When SiOC(CH₃)(CHC(CH₃)(O)) on the (111) surface of copper is calculated with rev-vdW-DF2 (remark: some starts fell apart, so it may be short-lived), the total net Bader charge summed over the adsorbate atoms is 0.17 e, the adsorption-induced work function shift Δφ for a surface area of 0.9 nm² per adsorbate is -1.31 eV and the largest harmonic frequency of the adsorbed species is 3092 cm^-1.

We ran r2SCAN+rVV10 on zinc blende ZnO with uncompensated vacancies on 6.25% of the O sites (fully relaxed Zn₄₈O₄₅ supercell) and found that its volume per cation is 22.70 Å^3.

We ran r2SCAN-D4//ωB97X-D3(BJ) on the gas-phase dissociative electron attachment e⁻ + SiH2(OH) → SiH2⁻ + OH (remark: not checked against measurements) and found that its thermochemical threshold Eth(0 K) is 3.09 eV.

When the P_O defect in monoclinic gallium(III) oxide (charge +2, spin 1/2, on the O site with 3 Ga at a mean 1.91 Å, about C1 symmetry, nucleus: O with 1 P at 1.64 Å and 2 Ga at 1.95 to 2.23 Å, 1.64 Å from the atom with the most spin) is calculated with hybrid DFT (HSE06) (remark: this charge is never the stable one), the l = 1 component of the spin population in the atom's PAW sphere is 0.073 electrons.